Calculated properties

With r²SCAN, we obtain for the complex formed by a tantalum dopant on a hafnium site and a sulfur dopant on an oxygen site (Ta$_{Hf}$–S$_{O}$) in baddeleyite-type HfO$_2$ (in its lowest form at each charge) (remark: the supercell may bias an open shell's anisotropy; not checked against measurements) a lowest principal value of the elastic dipole (positive if it expands the crystal) (charge -1, Fermi level at the valence band top) of -1.2 eV, a middle principal value of the elastic dipole (positive if it expands the crystal) (charge -1, Fermi level at the valence band top) of 8.4 eV and a highest principal value of the elastic dipole (positive if it expands the crystal) (charge -1, Fermi level at the valence band top) of 20.9 eV.

Calculations on the complex formed by interstitial hydrogen and a lanthanum dopant on a zirconium site (H$_{i}$–La$_{Zr}$) in monoclinic ZrO$_2$ (P2$_1$/c) (in its lowest form at each charge) with HSE06 (remark: not checked against measurements) yield a lowest principal value of the elastic dipole (positive if it expands the crystal) (charge -2, Fermi level at the valence band top) of 12.7 eV, a middle principal value of the elastic dipole (positive if it expands the crystal) (charge -2, Fermi level at the valence band top) of 17.4 eV and a highest principal value of the elastic dipole (positive if it expands the crystal) (charge -2, Fermi level at the valence band top) of 25.5 eV.

Calculations on the complex formed by sulfur at a substitutional site and nitrogen at a substitutional site (S$_{Si}$–N$_{Si}$) in diamond cubic Si (Fd$\bar{3}$m) (in its lowest form at each charge) with HSE06 yield a lowest principal value of the elastic dipole (positive if it expands the crystal) (charge 0) of -20.6 eV, a middle principal value of the elastic dipole (positive if it expands the crystal) (charge 0) of -20.6 eV and a highest principal value of the elastic dipole (positive if it expands the crystal) (charge 0) of -0.2 eV.